Crystal  Theory  Remark  Minimum N-N distance [Å]  Smallest distance between an nitrogen atom and any tantalum atom [Å]  Minimum Ta-Ta distance [Å]
(41-53) twin grain boundary in WC-structured TaN  DFT-r2SCAN  a lower structure may exist  2.58  1.96  2.74